Simulation summary

At the r2SCAN+rVV10 level, a van der Waals heterostructure of monolayer SnS2 on polar monolayer In2Te3 (α-In2Se3 structure) (2×2 on √3×√3 cells at 30° twist, polar layer strained to fit, change on reversing P from away from SnS2 to toward it) (remark: not checked against measurements; rough, as the gap is nearly or fully closed) shows a change in energy of -0.34 meV/Å², a change in the electrostatic potential step (vacuum above minus below) of 1.461 V, a change in the valence band offset (SnS2's edge minus the polar layer's) of -0.441 eV, a change in the conduction band offset (SnS2's edge minus the polar layer's) of -0.479 eV and a change in the mean electrostatic potential at SnS2's atoms relative to the polar layer's of 0.455 V.

At the rev-vdW-DF2 level, monolayer BN on a polar monolayer of α-In2Se3-type In2Te3 (√3×√3 on 1×1 cells, rotated by 30°, the polar layer strained to fit, as the polar layer's dipole switches from away from BN to toward it) (remark: not checked against measurements; sensitive to the choice of valence shells) shows a change in energy of 0.36 meV/Å².